compound, space group, case, method, remark, result
amorphous Si3N4 with 4.3 NH2 and 4.3 NH per nm², -, "reaction Mo(C6H6)2 → Mo(C6H6)* + C6H6, 1.16 nm² cell, gas at 10 Pa", transition-state theory on rev-vdW-DF2//r2SCAN+rVV10, this method missed its lab check on sticking probabilities; a lower path may exist; a structure isn't fully relaxed; its edge-sharing tetrahedra may be unusually reactive; one patch of a glass that a learned potential made; the saddle may be that of another motion; the slab has a lower form, log10 of the reactive sticking probability at 250 °C -18.3
"CO2/α-Al2O3(0001) adsorption system, bare surface", -, "coverage 0.73 × 10¹⁴ cm⁻², molecular state", r2SCAN+rVV10, -, length of the shortest adsorbate-to-surface O-Al bond 1.87 Å; length of the shortest adsorbate-to-surface C-O bond 1.39 Å; largest adsorption-induced change in C-O bond length 0.118 Å
In2O3 in the amorphous phase, -, "O atom (bonded to 4 In; 3.43 Å from the defect) at an O vacancy (charge 0; the missing O was bonded to 3 In; nearest metals In at 1.7 Å, In at 2.1 Å, In at 2.3 Å, In at 3.3 Å and In at 4.0 Å)", LAK on r2SCAN geometries, "such values missed their lab check; a learned potential made the glass; the structure isn't a minimum in HSE06; it may ionize in a larger cell; the sign means little, as η is near 1", C_Q(¹⁷O) -0.98 MHz
MoBr2 (molybdenum(II) bromide), "Cmce, no. 64", -, r2SCAN+rVV10//rev-vdW-DF2, not checked against measurements, "harmonic-phonon reaction enthalpy for formation from solid Mo and Br2 gas (298 K, 1 bar) -0.973 eV atom⁻¹"